HfTi7O16 [P1], -2% uniaxial strain along [001] by evGW0@r2SCAN => theoretical minimum direct energy gap 4.162 eV
Rb4AgI5 [Immm], using the Rb4KI5 cell parameters by TPSSh => theoretical minimum direct energy gap 3.150 eV
MgGa2Te4 [P-42m] by hybrid DFT (HSE06) => theoretical minimum direct energy gap 1.448 eV, median optical transition energy 5.026 eV
Pb5SnSe6 [P-3m1], +3% biaxial strain in the (11-20) plane by hybrid DFT (HSE06) => theoretical minimum direct energy gap 0.640 eV, E(ε) − E(0) 14.74 meV per atom, half-trace of the in-plane stress tensor (compression negative) 2.627 GPa